Q: What does hybrid DFT (HSE06) give for a substitutional Ni impurity at the Ti site in cubic SrTiO3 (Pm-3m) (remark: this charge state isn't settled)?
A: The minimum Ni–O interatomic distance in charge state +2 is 1.82 angstrom and the displacement of Ni from the lattice site in charge state +2 is 0.20 angstrom.